DFT results

| Formula | Symmetry | Functional | Result |
|---|---|---|---|
| orthorhombic Ca<sub>3</sub>Al<sub>11</sub> | Immm | r²SCAN | average Bader volume per Ca atom 14.2 Å^3; average Bader volume per Al atom 21.9 Å^3 |
| monoclinic CsPaBr<sub>4</sub> | C2/m | HSE06 | calculated lowest direct bandgap 1.79 eV |